Calculated properties

We ran r2SCAN+D3(BJ) on the point defect Al_{As} in lautite (CuAsS) (1 in every 8 substituted) and found that its density of states within about 0.4 eV of the Fermi energy is 0.141 states/eV per atom.
When Si substituting for Al (4-fold site) in CaInAl2As (space group P3m1) (1 in 12) is calculated with LDA, the density of states within about 0.4 eV of the Fermi energy is 0.371 states/eV per atom.
We ran GGA-PBEsol on Au2P3TeI2 (space group Pm) and found that its density of states within about 0.4 eV of the Fermi energy is 0.496 states/eV per atom.
We ran GGA-PBE on the point defect V_{Sc}⁰ in ScNbB₂ (space group #31) (32-atom host supercell) and found that its density of states within about 0.4 eV of the Fermi energy is 0.562 states/eV per atom.
When B2 IrAl (space group Pm-3m) is calculated with AM05 (remark: doubtful), the density of states within about 0.4 eV of the Fermi energy is 0.255 states/eV per atom.
When NbMoTe₄ (space group #187) ((0001) biaxial strain, ε_∥ = +2.4%) is calculated with rev-vdW-DF2, the density of states within about 0.4 eV of the Fermi energy is 0.445 states/eV per atom.
When the point defect V_{As}⁰ in ordered NiAs₀.₅Sb₀.₅ (space group #187) (32-atom host supercell) is calculated with GGA-PBE, the density of states within about 0.4 eV of the Fermi energy is 0.583 states/eV per atom.
When an isolated sheet of Ta₃PtS₈ is calculated with WC, the density of states within about 0.4 eV of the Fermi energy is 0.533 states/eV per atom.
We ran GGA-PBEsol on the point defect V_{Nb}⁰ in Ti₂NbN₃ (space group #139) (30-atom host supercell) and found that its density of states within about 0.4 eV of the Fermi energy is 0.379 states/eV per atom.
We ran r²SCAN on the point defect Bi_{Te} (site 3 of 3) in HfSeTe (space group #156) (dopant: Bi, 16.7%) and found that its density of states within about 0.4 eV of the Fermi energy is 0.221 states/eV per atom.
When ordered AgAsS₁.₅Te₁.₅ (space group #8) is calculated with PBE+rVV10L, the density of states within about 0.4 eV of the Fermi energy is 0.328 states/eV per atom.
We ran GGA-PBEsol on EuAg3Au2 (space group Cmmm) (remark: doubtful) and found that its density of states within about 0.4 eV of the Fermi energy is 1.025 states/eV per atom and its spin polarization near E_F is 59.85 %.
When PtSeTe (space group #156) is calculated with rev-vdW-DF2, the density of states within about 0.4 eV of the Fermi energy is 0.321 states/eV per atom.
When the point defect In_{Ag} in CaAgGe (space group #189) (dopant: In, 16.7%) is calculated with GGA-PBEsol, the density of states within about 0.4 eV of the Fermi energy is 0.437 states/eV per atom.
We ran GGA-PBE on Bi substituting for Te in a sheet of HfTeS2 (25% Bi) and found that its density of states within about 0.4 eV of the Fermi energy is 0.197 states/eV per atom.
We ran LDA on the point defect Ni_{Co} (4-fold site) in spinel tricobalt tetrasulfide (dopant: Ni, 16.7%) and found that its density of states within about 0.4 eV of the Fermi energy is 0.515 states/eV per atom.